Calculated properties

PET-OMat-S (machine-learned potential) gives Ta2V2Si4As3P [I4mm] an incompressibility of 159 GPa. SevenNet-l3i5 (machine-learned potential) predicts that La2Y4Li5Au [I4/mmm] has an incompressibility of 34 GPa. Stillinger-Weber (force field) predicts that Zn8S6TeSe [Pm] has an incompressibility of 90 GPa. MACE-MPA-0 (machine-learned potential) gives SnMgCSe [Aem2] an incompressibility of 69 GPa. MACE-MPA-0 (machine-learned potential) gives intermetallic MnPt14Sn [P4/mmm] an incompressibility of 231 GPa. PET-OMat-S (machine-learned potential) gives cobalt hafnium germanide (Co2Hf3Ge4) [C2/m] an incompressibility of 142 GPa. PBEsol predicts that In2GaPBi2 [I-4m2] (fixed In2GaPSb2 cell) has an incompressibility of 61 GPa. SevenNet-l3i5 (machine-learned potential) predicts that HgCd7S7Se [R3m] has an incompressibility of 52 GPa. MACE-MPA-0 (machine-learned potential) predicts that intermetallic Co2RuAl4 [R3m] has an incompressibility of 136 GPa. PBEsol predicts that Ca2MnSbO6 [C2/m] (remark: not the ground state) has an incompressibility of 145 GPa. SevenNet-l3i5 (machine-learned potential) gives MnSnSb2O8 [Cmmm] (remark: not the ground state) an incompressibility of 158 GPa. r²SCAN gives intermetallic MoPt2Al4 [R-3m] an incompressibility of 171 GPa.